We ran ωB97M-V/SMD//B3LYP-D4 on InF2(H2O)-OIn(OH)2(H2O) + H2O2 in water, first intermediate of In-O bond cleavage without O-O scission of H2O2 (cluster model of In2O3) (3 further explicit waters, etchant at 1 mol/L, a path on which the metal first binds the new group; at this point: with the bond whole and a new group other than water on the metal) and found that its Wiberg bond index of the In–O bond to the leaving group is 0.37, its IAO partial charge of the central In is 1.61 e and its IAO charge q(O) of the leaving atom is -0.90 e.